Simulation summary

At the GGA-PBEsol level, cubic Nb-In-Pb compound Nb6InPb in No. 200 ((001) in-plane biaxial strain of -3%) shows a computed band gap of 0.00 eV.

According to GGA-PBE, Gd2O3 in P-4m2 has a computed band gap of 1.31 eV. Experiment gives Gd2O3 (Ia-3) a band gap of 5.3 eV (approximate).

At the rev-vdW-DF2 level, hexagonal niobium tungsten telluride NbWTe4 in No. 187 (ε_[1-100] = +2%, uniaxial) shows a computed band gap of 0.00 eV.

According to HSE06@PBE, theta-alumina in No. 12 ((001) plane strained biaxially by -4.5%, remaining dimensions unchanged) has a computed band gap of 7.37 eV. As measured, unstrained Al2O3 (θ, C2/m) has a band gap of 7.4 eV.

According to LDA+U, BaSrHf2O6 in P4/mmm has a computed band gap of 3.59 eV.

At the LDA level, orthorhombic ordered Ge1.5Si1.5N4 in No. 44 ((001) in-plane biaxial strain of +1%) shows a computed band gap of 1.95 eV.

At the LDA level, ScGa4Al3N8 in Pm shows a computed band gap of 2.86 eV.

According to HSE06@PBE, tetragonal ordered PbHf0.5Zr0.5O3 in No. 123 has a computed band gap of 3.51 eV.